First-principles data

We ran HSE06 on the (101) face of LaSc5Zn4 [P4/mmm] (d_slab = 13.1 Å) and found that its work function is 3.56 eV.
We ran PBEsol on a (10-10)-oriented slab of CoPt (thickness: approx. 9 Å) and found that its work function is 5.36 eV.
We ran r2SCAN+D3(BJ) on the (0001) face of CuAl4 [R-3m] (d_slab = 11.1 Å) and found that its work function is 3.90 eV.
When the (11-20) face of RhCo3Pt [R3m] (d_slab = 7.8 Å) is calculated with r²SCAN, the work function is 4.61 eV.
When the (100) face of Zn2InAl2 [I4/mmm] (d_slab = 9.9 Å) is calculated with r2SCAN+SOC, the work function is 4.50 eV.
We ran r2SCAN+rVV10 on the (11-20) face of Ti3MoC4 [R-3m] (d_slab = 4.6 Å) and found that its work function is 4.19 eV.
We ran r²SCAN on the (110) surface of ScPdAuZn [F-43m] (11.3 Å film) and found that its work function is 4.01 eV.
We ran MS0 on a sheet of HfTe [P4/nmm] (2 layers) and found that its work function is 3.46 eV.